[r²SCAN] LiCa5Hg5Sn (space group Imm2), on the lattice of LiCa5Zn5Sn: mean distance to the nearest neighbour = 3.005 Å, mean distance from the Hg site to its first shell of neighbours = 3.213 Å
[r²SCAN] kotulskite (palladium monotelluride) (space group P6_3/mmc, hexagonal), +3.38% shear strain between [0001] and [1-100]: mean distance to the nearest neighbour = 2.775 Å, shortest distance from Pd to its first shell of neighbours = 2.771 Å, longest distance from Pd to its first shell of neighbours = 2.871 Å
[GGA-PBEsol] Pd8InSn2 (space group C2/m), on the lattice of Au8InSn2: mean distance to the nearest neighbour = 2.766 Å, mean distance from the Pd site to its 12 nearest neighbours = 2.995 Å
[GGA-PBEsol] NaScS2 (space group R-3m), +3% uniaxial strain along [11-20], other dimensions held: mean distance to the nearest neighbour = 2.641 Å, shortest distance from Na to its first shell of neighbours = 2.844 Å, longest distance from Na to its first shell of neighbours = 2.888 Å
[r²SCAN] Sn6Ge5Si (space group P3m1, trigonal), -2.4% biaxial strain in the (0001) plane, other dimensions held: mean distance to the nearest neighbour = 2.577 Å, shortest distance from Ge to its first shell of neighbours = 2.471 Å, longest distance from Ge to its first shell of neighbours = 2.634 Å
[r²SCAN] LiCaGe (space group P6_3/mmc, hexagonal), on the lattice of CaZnGe: mean distance to the nearest neighbour = 2.712 Å, mean distance from the Li site to its 3 nearest neighbours = 2.460 Å
[r²SCAN] FeLa (space group Cmcm, orthorhombic), on the lattice of LaPd: mean distance to the nearest neighbour = 2.723 Å, mean distance from the Fe site to its 9 nearest neighbours = 3.031 Å
[r²SCAN] TaCo2Ni (space group I-4m2), +3% shear strain between [100] and [001]: mean distance to the nearest neighbour = 2.540 Å, shortest distance from Ta to its first shell of neighbours = 2.545 Å, longest distance from Ta to its first shell of neighbours = 2.617 Å
[r2SCAN+rVV10] PtSnNbSe6 (space group R3, rhombohedral), on the lattice of NbSnPtS6: mean distance to the nearest neighbour = 2.521 Å, mean distance from the Se site to its 3 nearest neighbours = 2.589 Å
[r²SCAN] AlAu2Pd3 (space group Cmmm, orthorhombic), -3% biaxial strain in the (001) plane, other dimensions held: mean distance to the nearest neighbour = 2.628 Å, shortest distance from Pd to its first shell of neighbours = 2.578 Å, longest distance from Pd to its first shell of neighbours = 3.198 Å
[r²SCAN] Ir2Nb3Zr3 (space group Pmm2, orthorhombic), on the lattice of Ti3Nb3Ir2: mean distance to the nearest neighbour = 2.590 Å, mean distance from the Zr site to its 14 nearest neighbours = 2.949 Å
[r2SCAN+rVV10] PbZnSi4N2 (space group P-6m2, hexagonal), on the lattice of ZnPbGe4N2: mean distance to the nearest neighbour = 2.295 Å, mean distance from the Si site to its 3 nearest neighbours = 2.241 Å
[GGA-PBEsol] In4BaSb2 (space group C2/m, monoclinic), +1.5% shear strain between [001] and [010]: mean distance to the nearest neighbour = 2.979 Å, shortest distance from Ba to its first shell of neighbours = 3.558 Å, longest distance from Ba to its first shell of neighbours = 4.204 Å
[GGA-PBEsol] Ni5Fe (space group P4/mmm, tetragonal), +3% biaxial strain in the (001) plane, other dimensions held: mean distance to the nearest neighbour = 2.491 Å, shortest distance from Ni to its first shell of neighbours = 2.475 Å, longest distance from Ni to its first shell of neighbours = 2.531 Å
[HSE06+D3] 2H-tungsten(IV) sulfide (space group P6_3/mmc, hexagonal), +1.2% shear strain between [1-100] and [0001]: mean distance to the nearest neighbour = 2.391 Å, shortest distance from W to its first shell of neighbours = 2.391 Å, longest distance from W to its first shell of neighbours = 2.392 Å
[GGA-PBEsol] CeV2 (space group P6/mmm), on the lattice of LuV2: mean distance to the nearest neighbour = 2.711 Å, mean distance from the Ce site to its 14 nearest neighbours = 2.977 Å